Crystal; Space group; System; Functional; Result
HfCrAlC; P-6m2; neutral Hf vacancy, 32-atom cell, from the pure elements; DFT-PBEsol; formation enthalpy 4.08 eV
orthorhombic CsGaP; Immm; Si at the P position, 1 out of 10; PET-OMAD-S (machine-learned potential); substitution energy 1.65 eV
monoclinic CsInBr2; C2/c; -; DFT-r2SCAN; hole effective mass mh* harmonically averaged over directions 0.795 m_0
CaPtAl; -; (100) film, about 7 Å thick, with Si for the outermost Al; SOGGA; N(E) within ~0.2 eV of EF 0.387 states/eV per atom
AuHS; Aem2; sheet, 2 layers; vdW-DF3-opt2; electron affinity 3.21 eV
tetragonal Ca2AgIn8; P4/mmm; -; DFT-r2SCAN; "lattice parameter a 4.804 Å; unit-cell parameter c 12.07 Å"
Ag3Cu; P63/mmc; -; EAM (force field); cell volume per atom 15.8 Å3/atom
tetragonal Rh2Ni2AsP; P4mm; -; DFT-PBEsol; cell volume per atom 12.3 Å3/atom
fluorite-type platinum dialuminide; -; Cr at the Al position, 1 out of 16; MACE-MPA-0 (machine-learned potential); substitution energy 2.15 eV
hexagonal Mg3Y3CuZn2; P-62m; (10-10) facet, film 6.4 angstroms in thickness; DFT-r2SCAN; "average nearest-neighbor distance ⟨dNN⟩ 2.819 Å; extent of the slab's atomic coordinates along the surface normal 4.893 Å; minimum interatomic distance 2.684 Å"
tetragonal FeRh2Pt; P4/mmm; neutral Fe on the Pt site, calculated in a cell of 32 atoms; PBEsol+DMFT; "largest long-lived d-shell local moment in the paramagnetic state 2.717 μ_B; largest equal-time local magnetic moment of any d shell 2.926 μ_B"
tetragonal MgPd5Bi; P4/mmm; neutral missing Pd atom (10-fold site), calculated in a cell of 28 atoms; DFT-PBEsol; N(E) within ~0.4 eV of EF 0.480 states/eV per atom